DFT results

PBEsol ΔSCF on r2SCAN+rVV10 geometries predicts that a surface Ga atom (bonded to 5 O; 1.7 Å below the adsorbate-free surface's top heavy atom) beside reacted GaEt3 (split into C4H10Ga (on O) and C2H5 (on Ga)) on bare (010)-oriented β-Ga$_2$O$_3$ surface (coverage 0.73 per nm²) (remark: its lab check passed, but had no case like this; the surface is metastable, as it has a lower form; its calibration, in a metal, may not carry over; other products may be lower) has a core-level Ga 2p3/2 binding energy (from the vacuum level of the adsorbate-free surface, calibrated to one measured line) of 1123.25 eV.